1. MgTi3Co4 [R-3m], Co-site Pd (Pd_Co) (next to 6 Co, 1 Mg and 7 Ti), 1-in-16 replacement: MACE-MPA-0 (machine-learned potential) substitution energy -0.08 eV
2. NbWV2S8 [P3m1], Nb-site Y (Y_Nb), 1-in-4 replacement: r2SCAN+D3(BJ) lattice constant a 3.243 Å, lattice constant c 24.33 Å, mean distance from the doped site to its 6 nearest neighbours 2.580 Å, change in volume per atom 1.911 %
3. Mg2CdZn2Se5 [R3m]: HSE06 lattice constant a 4.160 Å, lattice constant c 51.17 Å, density 4.461 g/cm³, mean distance to the nearest neighbour 2.524 Å, shortest distance between two atoms 2.465 Å
4. La3Zn2Sn2 [Immm], (100) surface, 8.9 Å film: r2SCAN density of states within about 0.2 eV of the Fermi level 1.042 states/eV per atom
5. (1 0 0) AgCu2PSe4 surface [I-42m], 11.4 Å slab: PBEsol surface energy 0.44 J/m2
6. HfCoSi [Pnma], Co-site Al (Al_Co), 1-in-8 replacement: r2SCAN+rVV10 substitution energy 0.74 eV
7. Ba2BiSb3 [C2/m]: PBEsol bulk modulus 43 GPa
8. (1 0 0) Ba2AuSe surface [Pmmn], 9.1 Å slab: HSEsol work function 2.42 eV
9. (1 1 0) Cs2SrZn2Se4 surface [C2/m], 12.2 Å slab: r2SCAN surface energy 0.34 J/m2
10. SrZn2AlSi [I4mm], neutral vacancy on the Si sublattice (V_Si), 25-atom supercell, referenced to the pure elements: MACE-MPA-0 (machine-learned potential) defect formation energy 1.46 eV
11. (0 1 0) AuAg4Al surface [Cmmm], 18.8 Å slab: HSE06 density of states within about 0.2 eV of the Fermi level 0.271 states/eV per atom
12. LaInPo2 [Amm2]: PBEsol energy of formation -0.91 eV/atom
13. potassium hexafluoroiridate(V) [R-3m], (11-20) slab, 7.6 Å slab: PBEsol largest spin moment on one atom 0.980 μB
14. (10-10) CmCl3 surface [P63/m], 12.7 Å slab: HSE12 (remark: doubtful: it includes the strain energy of another functional's geometry) surface energy 0.08 J/m2
15. Sr2O5I [C2]: SevenNet-0 (machine-learned potential) lowest optical phonon at the zone centre (negative if imaginary) 102.8 cm⁻¹
16. Li3Al2GaO6 [Cm]: GW (G₀W₀@HSE06) theoretical band gap 4.54 eV